Calculated properties

MS0 run on Hf₉Ta₂NbO₃ (space group P-3m1, no. 164) finished: average DOS within approximately ±0.4 eV of the Fermi level = 0.633 states/eV per atom
DFT-LDA run on KHgCl3 (space group Pm-3m) finished: average DOS within approximately ±0.2 eV of the Fermi level = 0.147 states/eV per atom